ScInN$_2$ (scandium indium nitride) (space group P4/mmm, no. 123), -0.75% uniaxial strain parallel to [001] by PBE => electron effective mass m* 0.09 m0